First-principles data

Zr4NiCu3 (P4/mmm)
functional: DFT-PBEsol
lowest optical phonon frequency at Γ (imaginary shown as negative): 46.46 cm⁻¹

Nb2RhSi2 (#127)
functional: DFT-PBEsol
enthalpy of formation: -0.75 eV atom⁻¹

HgCd3S2Se2 (#25)
functional: DFT-HSE06
density ρ: 5.775 g/cc
mean nearest-neighbor separation: 2.586 Å
lattice parameter a: 4.261 Å
b: 4.261 Å
lattice parameter c: 12.03 Å
⟨d⟩ from the Cd site to its 4 NNs: 2.605 Å

chalcopyrite zinc silicon nitride
functional: rSCAN
remark: doubtful: it includes the strain energy of another functional's geometry
enthalpy of formation: -1.01 eV atom⁻¹